Formula	System	Theory	Remark	Free-surface segregation energy from an interstitial site in bulk Mo (negative if bound) (solute at its most stable site on either fracture surface) [eV]
H at the Σ17 (530)[001] symmetric tilt boundary in bcc Mo	one solute atom per 0.87 nm²	r²SCAN	not checked against measurements	-1.43